Computed values

We ran RPBE//rev-vdW-DF2 on Hf(HCl)(NH2)Cl3 on the mixed hafnium/nitrogen-terminated HfN (100) surface (remark: the same calculation in rev-vdW-DF2 missed its lab check; the program warned about an electronic state; some starts fell apart, so it may be short-lived) and found that its formation energy w.r.t. Hf(s) + HCl(g) + NH3(g) + H2(g) is -7.36 eV. We ran rev-vdW-DF2 on dissociation of adsorbed SiClI into adsorbed SiI and an adsorbed Cl atom on Ni-terminated δ-Ni2Si(100) (axes b < a < c) (remark: not checked against measurements; an adsorbate has partly split; a bond is so stretched that an adsorbate may be little more than its pieces) and found that its reaction energy E_rxn, non-interacting separate adsorbates is 0.07 eV.